Simulation summary

Compound, System, Method, Remark, Result
"fluorinated ZnO(10-10) in the wurtzite structure, 11.9×10¹⁴ F/cm²", "reaction Zn* + 2 F* + 2 CH3COOH(g) → Zn vacancy + Zn(CH3COO)2(g) + 2 HF(g) at a top Zn atom (originally bonded to 4 F and 1 O), 1.34 nm² surface cell", ωB97M-V//r2SCAN+rVV10, "r2SCAN+rVV10 missed its lab check on which materials etch; the surface is metastable, as it has a lower form", total reaction energy per atom removed 2.12 eV
carbon replacing one tantalum atom 0.6 Å below the nitrogen-terminated (10-11) face of ε-phase TaN, relaxed C position: off-site, rev-vdW-DF2, this method missed its lab check on pure metals, ΔE for host + CH4(g) → host with C in place of one Ta + 2 H2(g) + Ta(s) 3.73 eV